DFT results

| Compound | Space group | Case | Method | Remark | Result |
|---|---|---|---|---|---|
| MgHg4Se5 | I-4 | - | PBEsol | - | bulk elastic modulus 50 GPa |
| ordered Mg0.6Zn0.4Se | R-3m, No. 166 | - | PBEsol | - | θD^el 336.4 K |
| Be2SnSiAs4 | I-4, No. 82 | - | HSE06 | - | cell length a 5.465 Å; cell parameter along the c axis 10.96 Å; volumetric mass density 4.716 g cm⁻³; average distance from each atom to its closest neighbor 2.313 Å; mean nearest-neighbour (NN) distance of beryllium for a coordination number of 4 2.269 Å |
| ScHf3Ti2 | P-62m, No. 189 | - | MACE-MPA-0 (machine-learned potential) | - | lowest ω_opt(Γ) (< 0 if imaginary) 83.74 1/cm |
| AlNiF6 | R-3, No. 148 | lattice fixed to that of CrNiF6 | PET-OMat-S (machine-learned potential) | without LO-TO splitting | top zone-centre optical mode 634 1/cm |
| Ga4S4TeSe | Imm2, No. 44 | lattice fixed to that of Al4S4TeSe | PBEsol | without LO-TO splitting | top zone-centre optical mode 385 1/cm |
| ordered In0.25Al0.75N | Amm2, No. 38 | - | PBEsol | - | volume 11.6 Å^3/atom |
| ordered In0.25Ga0.75P | Pm, No. 6 | under 3 GPa pressure | WC | - | volume 21.0 Å^3/atom |
| IrPSe | P2_13, No. 198 | - | PET-OMat-S (machine-learned potential) | without LO-TO splitting | top zone-centre optical mode 414 1/cm |
| V2N | Pnnm, No. 58 | - | HSE06 | - | bulk elastic modulus 298 GPa |
| IrPtCuGa | F-43m, No. 216 | - | HSE06 | - | enthalpy of formation -0.43 eV per atom |
| ScGe | P21/m | - | r2SCAN | - | cell length a 4.016 Å; lattice parameter b 3.765 Å; cell parameter along the c axis 5.426 Å; volumetric mass density 5.123 g cm⁻³; average distance from each atom to its closest neighbor 2.686 Å; mean nearest-neighbour (NN) distance of scandium for a coordination number of 7 2.858 Å |
| Ir2CoAl3 | P-3m1 | - | rSCAN | - | enthalpy of formation -0.90 eV per atom |
| LaYAl2In2 | P-3m1 | - | PBEsol | - | volume 23.8 Å^3/atom |
| Sc3RuAg2 | P4/mmm, No. 123 | -1% [001] uniaxial strain | HSEsol | - | computed bandgap 0.00 eV |
| CsCl-type LuZn | - | - | rev-vdW-DF2 | - | C44 54.47 GPa; isotropic Poisson ratio (VRH) 0.268; longitudinal sound speed in the polycrystalline material 3.547 km/s; polycrystalline transverse sound velocity 1.997 km/s; θD^el 240.7 K |
| Zn2PbGeP4 | I-4, No. 82 | - | r2SCAN | - | computed bandgap 0.64 eV |
| Y2In2AlN5 | R-3m | - | LDA | - | computed minimum direct energy gap 1.661 eV |
| GaAlPN | P3m1, No. 156 | - | RPA@r2SCAN | - | enthalpy of formation -0.51 eV per atom |
| AgPN2 | I-42d, No. 122 | under 8 GPa pressure | r2SCAN | - | ε(0) 10.5 |
| tetragonal perovskite PbTiO3 | - | +1% [100] uniaxial strain | GW (G0W0 from PBEsol) | - | computed minimum direct energy gap 3.818 eV |
| Ga2BP3 | Imm2, No. 44 | lattice fixed to that of Al2BP3 | ωB97X | - | computed bandgap 6.15 eV |
| LaPb2 | I4_1/amd, No. 141 | - | WC | - | near-Fermi-level density of states (DOS, window half-width ≈ 0.2 eV) 0.580 states/eV per atom |
| HfTiMo2Si4 | Pm, No. 6 | - | HSE06 | doubtful: it includes the strain energy of another functional's geometry | enthalpy of formation -0.54 eV per atom |